AgAuYZn (#216)
functional: r2SCAN meta-GGA
electrons per atom (filled shells, Y 4d): 2.5
band centre from the Fermi level (filled shells, Y 4d): -2.62 eV
electrons per atom (filled shells, Ag 4d): 9.8
band centre from the Fermi level (filled shells, Ag 4d): -5.26 eV
electrons per atom (filled shells, Au 5d): 9.6
band centre from the Fermi level (filled shells, Au 5d): -4.89 eV

PaS₈Tl₃Y₃ (#166)
functional: r2SCAN+rVV10
volume: 28 Å³ per atom

PuRuF6 (P-1)
functional: r2SCAN meta-GGA
nearest neighbours (Ru–F): 1.98 Å
nearest neighbours (Pu–F): 2.28 Å

InMgScZn (#47)
functional: r2SCAN meta-GGA
elastic constant (C44): 38.9 GPa
elastic constant (C55): 60.6 GPa
elastic constant (C66): 65.3 GPa

Sc2HfCu4Si4 (Immm)
functional: r2SCAN meta-GGA
unscreened plasma energy of free electrons: 3.31 eV
least unscreened plasma energy over polarisations: 2.85 eV
lowest plasmon: 17.49 eV
sunlight absorbed by an opaque piece: 48 %
daylight through a 10 nm film: 20 %
width of hyperbolic range: 0.00 eV

IrNiO₄ (#65)
functional: r2SCAN+U
bulk over shear modulus: 2.20
longitudinal sound speed: 6.04 km/s
transverse sound speed: 3.21 km/s
mean sound speed: 3.59 km/s
Debye temperature: 490 K
minimum lattice thermal conductivity: 1.5 W/(m K)

Au₂OSc₄ (#139)
functional: r2SCAN meta-GGA
field gradient Vzz (O): 2.41 ×10²¹ V/m²
field gradient's asymmetry (O): 0.00
quadrupole coupling size (O): 1.49 MHz
highest NQR line (O): 0.447 MHz

Pb2V2O5(SeO3)2 (P-1)
functional: r2SCAN meta-GGA
mean Bader basin volume (Pb): 21.7 Å³
mean Bader basin volume (V): 6.7 Å³
mean Bader basin volume (Se): 13.9 Å³
mean Bader basin volume (O): 14.0 Å³

AlFeMn (#129)
functional: r2SCAN meta-GGA
remark: metallic, and in good metals electrons carry most of the heat
bulk over shear modulus: 1.90
longitudinal sound speed: 5.67 km/s
transverse sound speed: 3.15 km/s
mean sound speed: 3.51 km/s
Debye temperature: 440 K
minimum lattice thermal conductivity: 1.2 W/(m K)

CoPdPtV (#119)
functional: r2SCAN meta-GGA
volume: 14 Å³ per atom

CuGd₂KS₄ (#63)
functional: r2SCAN meta-GGA
bulk over shear modulus: 1.69
longitudinal sound speed: 4.52 km/s
transverse sound speed: 2.60 km/s
mean sound speed: 2.89 km/s
Debye temperature: 301 K
minimum lattice thermal conductivity: 0.66 W/(m K)

BCa₂N₃Sr (#123)
functional: r2SCAN meta-GGA
electrons per atom (filled shells, B 2p): 1.6
band centre from the valence band top (filled shells, B 2p): -5.22 eV
electrons per atom (filled shells, N 2p): 4.6
band centre from the valence band top (filled shells, N 2p): -3.20 eV